DFT results

With r2SCAN, we obtain for Hf4In3O12 in R3 a magnetic moment of 0.00 μB per atom.
Calculations on Cd5Tl2Te3F6 in I-4m2 with r²SCAN+rVV10 yield a magnetic moment of 0.00 μB per atom.
Calculations on Re2Si in P-62m with r2SCAN yield a magnetic moment of 0.00 μB per atom.
With r2SCAN, we obtain for Ta5WC3 in P3m1 a magnetic moment of 0.00 μB per atom.
With r2SCAN, we obtain for A15 trimolybdenum silicide in Pm-3n a magnetic moment of 0.00 μB per atom.
Calculations on Ti3WC in Pm-3m with r2SCAN yield a magnetic moment of 0.00 μB per atom.
Calculations on InPd5Te2 in I4/mmm with r2SCAN yield a magnetic moment of 0.00 μB per atom.
Calculations on MoAl in P-3m1 with r2SCAN yield a magnetic moment of 0.00 μB per atom.